Computed values

* IrTeCl (P3m1): r2SCAN+D4 magnetization M 0.00 μB per atom
* LiOH·2H2O (P4mm): r2SCAN+rVV10 density 1.36 g/cm³, decomposition energy (negative if stable) 85 meV per atom, cohesive energy (E$_{coh}$) 3.62 eV/atom
* Sr$_{4}$P$_{2}$Te (R$\bar{3}$m): HSE06 heat of formation -1.38 eV/atom
* LaGaN$_{2}$ (I$\bar{4}$2d): r2SCANh heat of formation -0.98 eV/atom
* TiW$_{5}$Tc$_{2}$ (Pn$\bar{3}$m): r2SCAN magnetization M 0.00 μB per atom
* MnFeO$_{2}$ (P4/mmm): r2SCAN+U V/N 10.6 A^3/atom
* LiSr$_{3}$OsO$_{6}$ (R$\bar{3}$c): r2SCAN+rVV10 heat of formation -2.53 eV/atom
* Cr$_{2}$Ru$_{2}$Ge (R$\bar{3}$m): PBEsol magnetization M 0.06 μB per atom